Simulation summary

Q: What does ωB97M-V//ωB97X-D3(BJ) give for dissociative ionization of gas-phase CCl$_{2}$I by electron impact to give CCl$_{2}$⁺ + I + 2e⁻ (remark: not checked against measurements)?
A: The thermodynamic energy threshold E$_{thr}$ at 0 K is 10.67 eV.

Q: What does PBEsol on HSE06 geometries give for a zinc monovacancy next to a hydrogen interstitial defect (V$_\text{Zn}$–H$_\text{i}$) in B4 OZn (charge +1, spin 1, about Cs symmetry, nucleus: Zn with 4 O at 1.94 to 2.01 Å, 2.01 Å from the atom with the most spin, mean of 2 alike, the lower in isotropic coupling's size of 2 such)?
A: The quadrupole coupling constant of ⁶⁷Zn is 10.9 MHz and the net unpaired spin inside the atomic Voronoi polyhedron is 0.017 electrons.

Task: estimate the HSE06-D3(BJ) on r2SCAN+rVV10 geometries result for one Ne atom on free-standing monolayer h-BN with a six-atom hole (one ring) whose 6 rim atoms each carry one H (remark: r2SCAN+rVV10 missed its lab check on the few such cases measured).
Answer: energy of the physisorbed state relative to the separated adsorbate and surface -0.025 eV

Task: estimate the r2SCAN+rVV10//rev-vdW-DF2 result for the (111) surface plane of IrSi in Pnma (outer planes as cut: Ir/Si2/Ir/Si at depths of 0.0/0.1/0.2/0.5 Å, axes: 5.6 × 3.3 × 6.3 Å) (remark: not checked against measurements).
Answer: γ$_{surf}$ 2.61 J m-2

Q: What does ωB97M-V//ωB97X-D3(BJ) give for the gas-phase bond fission of AsOF$_{2}$ yielding AsOF + F (remark: not checked against measurements)?
A: The ΔE$_{diss}$(0 K) is 2.43 eV.

Task: estimate the rev-vdW-DF2 result for W substituting for one Al atom at a depth of 5.8 Å in Al-terminated RuAl(100).
Answer: W height above the topmost atoms of the clean surface -5.77 angstrom, W displacement from the ideal lattice site 0.02 angstrom, W–Ru nearest-neighbour distance 2.60 angstrom, W–Al nearest-neighbour distance 3.00 angstrom, partial charge on W from Bader analysis 0.81 e and max. host atom displacement 0.06 angstrom

Q: What does harmonic transition-state theory on optB88-vdW//rev-vdW-DF2 give for CoH(PF$_{3}$)$_{4}$* → Co(PF$_{3}$)$_{4}$* + H* on the Si-terminated CoSi$_{2}$(111) surface (remark: the same calculation in rev-vdW-DF2 missed its lab check on barriers)?
A: The log10 k$_{fwd}$ (s⁻¹) at 200 °C is 5.1, the log10 k$_{fwd}$ (s⁻¹) at 300 °C is 6.6, the log10 k$_{fwd}$ (s⁻¹) at 400 °C is 7.6 and the log10 γ at 300 °C, γ = reaction probability per gas-surface collision is -4.9.

Q: What does r2SCAN+rVV10 give for the etch step Cl2(g) → Cl (on the site's neighbour Si) + Cl (on the site's own Si), with the surface's Si-Si (the named bond) parted (the first reaction of Cl2 near the Si-Si dimer bond of (*O)(*Si)(*SiCl)SiCl; O inserted in one of its back bonds) on Si(100)-(2×1), with one Cl on each dimer atom (1.18 nm² cell) (remark: its k-points omit Γ, so the gap may be too wide)?
A: The calculated initial thin-slab band gap including surface states is 1.71 eV, the calculated electronic gap of the thin slab model at the TS geometry, counting surface states is 1.19 eV and the calculated bandgap of the thin slab with surface states in the adsorbed-product configuration is 1.67 eV.